Simulation summary

| formula | case | theory | remark | Gibbs energy rise at 25 °C (between the two points that set ωB97M-V's barrier) [kJ/mol] |
|---|---|---|---|---|
| H₃PO₄-mediated Si–O bond scission in the SiO₂ model cluster Si(OH)F₂-OSiH₃ in water | without additional explicit water molecules, etchant 1 mol L⁻¹, associative route | B3LYP-D4/C-PCM | this method missed its lab check | 55.8 |
| the aqueous oxidation of the Si-Si bond of Si(SiH3)(OH)2-SiH3 (a cluster model of silicon) by HOCl | 3 further explicit waters, etchant at 1 mol/L, one-step oxidation | B3LYP-D4/C-PCM | this method missed its lab check; only the oxidant's O transfer was searched, and its Cl transfer may be much faster | 72.7 |
| oxidation of the Si-Ge linkage of the cluster SiH₃-GeH₃, modelling SiGe, by aqueous CH₃COOOH in the presence of HF | 3 additional explicit water molecules, 1 M preassociated etchant, single-step oxidation | B3LYP-D4/C-PCM | this method missed its lab check; ωB97M-V's barriers for Ge and SiGe are far above those from measured etch rates | 105.7 |
| the aqueous cleavage of the Zr-O bond of Zr(OH)3-OZr(OH)3 (a cluster model of ZrO2) by water | 3 further explicit waters, in pure water, hydrolysis | B3LYP-D4/C-PCM | this method missed its lab check; the metal has fewer neighbors than in many solids, so may react far more easily than its film; the metal may hold too few waters; ωB97M-V's barriers on metals are below measured ones; forms with a further bridge, which can be much lower, were left out | 49.2 |
| Si-O bond-breaking step in wet etching of Hf silicate by aqueous HF₂⁻ (cluster model SiF₃-OHf(OH)₃) | 3 additional explicit water molecules, 1 M etchant, associative mechanism | B3LYP-D4/C-PCM | this method missed its lab check; the metal has fewer neighbors than in many solids, so may react far more easily than its film; the metal may hold too few waters; forms with a further bridge, which can be much lower, were left out | 56.6 |
| aqueous wet-etch step in which water, with help from NH₃, breaks the Si-O bond of the low-k OSG model Si(CH₃)(OH)₂-OSi(OH)₃ | 3 additional explicit water molecules, 1 M etchant, associative mechanism | B3LYP-D4/C-PCM | this method missed its lab check | 65.8 |
| Si-N bond breaking by H2O, with assistance from H₃PO₄, in the water-solvated SiF₃-NHBH₂ cluster model of SiBN | 3 additional explicit water molecules, 1 M etchant, associative mechanism | B3LYP-D4/C-PCM | this method missed its lab check; ωB97M-V's Si-N barriers are far below those from measured etch rates | 56.0 |
| H₂O₂-mediated oxidation of the Si–Si bond of Si(OH)₃-Si(SiH₃)(GeH₃)₂ (a molecular model of SiGe) in water | microsolvated by 3 additional H2O, c(etchant) = 1 mol/L, oxidation in multiple steps | B3LYP-D4/C-PCM | this method missed its lab check | 86.4 |
| aqueous oxidation of the Si-H bond of Si(CH3)3-H (a cluster model of hydrogen-rich SiC or SiCO) by H2O2 | microsolvated by 3 additional waters, 1 mol/L etchant, concerted oxidation | B3LYP-D4/C-PCM | this method missed its lab check; B3LYP-D4 and ωB97M-V disagree, so the saddle may be misplaced | 121.8 |
| silicon nitride wet-etch step in which water, aided by H₃PO₄, cleaves the Si-N bond of the model cluster SiF₃-NHSi(OH)₃ in aqueous solution | 3 additional explicit water molecules, 1 M etchant, associative mechanism | B3LYP-D4/C-PCM | this method missed its lab check; ωB97M-V's Si-N barriers are far below those from measured etch rates | 57.6 |
| reaction of the SiCN model cluster Si(CH₃)₃-NHSiH₃ with two molecules of HF in water that breaks the Si–N bond | 1 M pre-complexed etchant, +3 explicit H2O, associative route | B3LYP-D4/C-PCM | this method missed its lab check; ωB97M-V's Si-N barriers are far below those from measured etch rates | 42.3 |
| O-O-bond-conserving cleavage of the Si-N bond of Si(NH₂)₂F-N(SiH₃)₂ by anionic HO₂⁻ in water (cluster model of silicon nitride) | 3 additional explicit water molecules, 1 M etchant, associative mechanism | B3LYP-D4/C-PCM | this method missed its lab check; probably overstates the barrier, as another protonated group would leave first; ωB97M-V's Si-N barriers are far below those from measured etch rates | 73.5 |
| neutral Hf–O bond hydrolysis in HfF₃–OHf(OH)₃ (HfO₂ cluster model) in water | pure-water hydrolysis, 3 explicit water molecules added | B3LYP-D4/C-PCM | this method missed its lab check; the metal has fewer neighbors than in many solids, so may react far more easily than its film; the metal may hold too few waters; ωB97M-V's barriers on metals are below measured ones; forms with a further bridge, which can be much lower, were left out | 56.7 |
| H₃PO₄-mediated Ga–N bond scission in the GaN model cluster GaF₂(H₂O)-NHGa(OH)₂(H₂O) in water | 1 M etchant, 3 more waters treated explicitly, bond from the metal to the incoming group forms first | B3LYP-D4/C-PCM | this method missed its lab check; the metal has fewer neighbors than in many solids, so may react far more easily than its film; the metal may hold too few waters; ωB97M-V's barriers on metals are below measured ones; forms with a further bridge, which can be much lower, were left out | 67.6 |
| the aqueous cleavage of the Mo-N bond of MoO2(OH)-NHMoO2OH (a cluster model of the oxidised surface of a nitride of Mo) by HF2⁻ | 3 further explicit waters, etchant at 1 mol/L, a path on which the metal first binds the new group | B3LYP-D4/C-PCM | this method missed its lab check; another path, with a much lower barrier, may be taken instead; the metal has fewer neighbors than in many solids, so may react far more easily than its film; the metal may hold too few waters; ωB97M-V's barriers on metals are below measured ones; forms with a further bridge, which can be much lower, were left out | 20.9 |
| cleavage of the Ta–O bond by aqueous HF₂⁻ in the TaO(OH)₂-OTaO(OH)₂ cluster model of Ta₂O₅ | 1 additional explicit water molecule(s), 1 M etchant, pathway starting with coordination of the new group to the metal | B3LYP-D4/C-PCM | this method missed its lab check; the metal has fewer neighbors than in many solids, so may react far more easily than its film; the metal may hold too few waters; with so few waters the barrier may be far off; ωB97M-V's barriers on metals are below measured ones; forms with a further bridge, which can be much lower, were left out | 52.1 |